Calculated properties

delafossite YCuO2 (R-3m), +3% biaxial strain in the (0001) plane, other dimensions held by OFR2 -> electron effective mass 0.74 electron masses
LaScAl2O6 (P4/mmm) by GW (G0W0 from PBE) -> theoretical smallest direct gap 3.841 eV
ordered MgS0.8Te0.2 (I-4) by HSE06 -> onset of strong absorption (10 per μm) 4.662 eV, reflectance at 589 nm 13.04 %, refractive index at 589 nm 2.131, extinction coefficient at 589 nm 0.000, refractive index at 193 nm 2.868, extinction coefficient at 193 nm 1.494
Na3RhO4 (I4/mmm) by MACE-MPA-0 (machine-learned potential) -> elastic constant C44 4.61 GPa, Poisson's ratio (Hill average) 0.338
BeCdSi2As4 (I-4) by HSE12s -> theoretical smallest direct gap 1.836 eV, hole mass (harmonic mean over directions) 0.234 m_e
OsCl2F6 (R-3) by r²SCAN+D3(BJ) -> lattice constant a 7.469 Å, density 4.114 g/cm³, mean distance to the nearest neighbour 1.884 Å
RuPt2NiAl4 (Cmmm) by SevenNet-l3i5 (machine-learned potential) -> formation energy -0.88 eV per atom
BaAg2HfSe4 (I222) by PBEsol -> lowest optical phonon at the zone centre (negative if imaginary) 22.51 cm⁻¹